DFT results

According to r²SCAN, substitutional Ti on the Ni site at the Σ5(310)[001] symmetric tilt grain boundary of CsCl-type NiAl (solute concentration per unit boundary area: 1.29 nm⁻²) (remark: not checked against measurements) has a lowest segregation energy relative to the same kind of site in bulk NiAl (negative if bound) of -1.66 eV.